formula & space group & case & theory & remark & result \\
\hline
monoclinic ZrO2 & - & cadmium-on-zirconium substitution, net spin 0 μB at charge 0 and 1 μB at charge -1 & hybrid DFT (HSE06) & a lower electronic state was found; one charge is never the lowest (negative U); one vibration describes it poorly; from an extrapolated curve; such barriers missed their lab check, and real ones can be far lower & classical activation energy for electron capture at charge 0, from the CC diagram 0.03 eV; Marcus activation energy for electron capture by the defect in charge state 0 0.01 eV \\
InGaZnO4 & P2/m & Si on Ga's site next to a vacancy of In, with its cations ordered, on the In site with 6 O neighbours at a mean 2.19 Å, net spin 2 μB at charge +2 and 1 μB at charge +1 & DFT (r2SCAN) & the same atoms are lower as another defect; one vibration describes it poorly; such barriers missed their lab check, and real ones can be far lower & classical activation energy for electron capture at charge +2, from the CC diagram 0.01 eV \\
zinc blende GaAs & - & copper-on-gallium substitution, net spin 1 μB at charge -1 and 0 μB at charge -2 & DFT (r2SCAN) & from an extrapolated curve; such barriers missed their lab check, and real ones can be far lower & Eb,p (classical, CC diagram, q = -2 before capture) 0.64 eV \\
beta-Ga2O3 & C2/m & sulfur-on-oxygen substitution, on the O site with 3 Ga neighbours at a mean 1.91 Å, net spin 1 μB at charge +3 and 0 μB at charge +2 & DFT (r2SCAN) & one charge is never the lowest (negative U); one charge would lose its carrier to a band; the host also self-traps holes; such barriers missed their lab check, and real ones can be far lower & Eb,p (classical, CC diagram, q = +2 before capture) 0.35 eV \\
HfSiO4 & I41/amd & Cu on Hf's site, net spin 4 μB at charge +1 and 3 μB at charge 0 & hybrid DFT (HSE06) & the same atoms are lower as another defect; the spin is unsure; the carrier changes its orbital on the way; a real capture probably passes through an excited state; from an extrapolated curve; such barriers missed their lab check, and real ones can be far lower & Eb,p (classical, CC diagram, q = 0 before capture) 0.10 eV; Marcus activation energy for hole capture by the defect in charge state 0 0.09 eV \\
ordered Hf0.5Zr0.5O2 & Pc & hydrogen interstitial adjacent to an oxygen vacancy, on the O site with 2 Hf + 2 Zr neighbours at a mean 2.19 Å, net spin 0 μB at charge -1 and 1 μB at charge -2, in a metastable form at charge -2 & DD-r2SCAN & from an extrapolated curve; such barriers missed their lab check, and real ones can be far lower & classical activation energy for electron capture at charge -1, from the CC diagram 0.01 eV; Marcus activation energy for electron capture by the defect in charge state -1 0.01 eV \\
bixbyite In2O3 & Ia-3 & Te on O's site, net spin 1 μB at charge +5 and 0 μB at charge +4 & DD-r2SCAN & one charge is never the lowest (negative U); it has rearranged away from the named sites; an unsure charge correction; from an extrapolated curve; such barriers missed their lab check, and real ones can be far lower & classical activation energy for electron capture at charge +5, from the CC diagram 0.62 eV \\
diamond cubic Si & Fd-3m & iron interstitial adjacent to carbon at a substitutional site, net spin 3 μB at charge +1 and 2 μB at charge 0, in a metastable form at charge +1 & DFT (r2SCAN) & the pair isn't bound at some charges; from an extrapolated curve; such barriers missed their lab check, and real ones can be far lower & classical activation energy for electron capture at charge +1, from the CC diagram 0.54 eV; Eb,p (classical, CC diagram, q = 0 before capture) 0.03 eV \\
4H-SiC & P63mc & Be on Si's site next to Cl on C's site, on the hexagonal site of C and the quasi-cubic site of Si, net spin 1 μB at charge 0 and 0 μB at charge -1 & hybrid DFT (HSE06) & depends on the cell's size; such barriers missed their lab check, and real ones can be far lower & classical activation energy for electron capture at charge 0, from the CC diagram 0.01 eV; Marcus activation energy for electron capture by the defect in charge state 0 0.02 eV \\
polar orthorhombic HfO2 & Pca21 & indium-on-hafnium substitution, net spin 2 μB at charge +1 and 1 μB at charge 0 & DD-r2SCAN & the same atoms are lower as another defect; from an extrapolated curve; such barriers missed their lab check, and real ones can be far lower & Eb,p (classical, CC diagram, q = 0 before capture) 0.02 eV; Marcus activation energy for hole capture by the defect in charge state 0 0.03 eV \\
zinc blende ZnS & F-43m & phosphorus-on-sulfur substitution, net spin 0 μB at charge +1 and 1 μB at charge 0 & HISS & a lower electronic state was found; one vibration describes it poorly; such barriers missed their lab check, and real ones can be far lower & Eb,p (classical, CC diagram, q = 0 before capture) 0.17 eV \\
rutile SnO2 & - & calcium-on-tin substitution, net spin 1 μB at charge -1 and 0 μB at charge -2 & DFT (r2SCAN) & such barriers missed their lab check, and real ones can be far lower & classical activation energy for electron capture at charge -1, from the CC diagram 0.50 eV; Marcus activation energy for electron capture by the defect in charge state -1 0.64 eV; Marcus activation energy for hole capture by the defect in charge state -2 0.02 eV \\
beta-Si3N4 & - & germanium-on-silicon substitution adjacent to a germanium-on-silicon substitution, net spin 1 μB at charge -1 and 0 μB at charge -2, in a metastable form at charge -1 & hybrid DFT (HSE06) & it has rearranged away from the named sites; one charge is never the lowest (negative U); such barriers missed their lab check, and real ones can be far lower & classical activation energy for electron capture at charge -1, from the CC diagram 0.13 eV; Marcus activation energy for electron capture by the defect in charge state -1 0.27 eV; Marcus activation energy for hole capture by the defect in charge state -2 0.63 eV \\
wurtzite GaN & P63mc & Li on Ga's site next to Zn on Ga's site, net spin 1 μB at charge 0 and 2 μB at charge -1, in a metastable form at charge -1 & HISS & from an extrapolated curve; such barriers missed their lab check, and real ones can be far lower & Eb,p (classical, CC diagram, q = -1 before capture) 1.67 eV \\
alpha-Al2O3 & - & oxygen vacancy adjacent to a germanium-on-aluminum substitution, net spin 0 μB at charge +3 and 1 μB at charge +2, in a metastable form at charge +2 & HISS & one charge is never the lowest (negative U); the pair isn't bound at some charges; such barriers missed their lab check, and real ones can be far lower & Eb,p (classical, CC diagram, q = +2 before capture) 0.51 eV; Marcus activation energy for hole capture by the defect in charge state +2 0.49 eV \\
cubic diamond (C) & - & gold at a substitutional site, net spin 1 μB at charge +2 and 2 μB at charge +1 & hybrid DFT (HSE06) & the spin is unsure; from an extrapolated curve; such barriers missed their lab check, and real ones can be far lower & Eb,p (classical, CC diagram, q = +1 before capture) 0.23 eV \\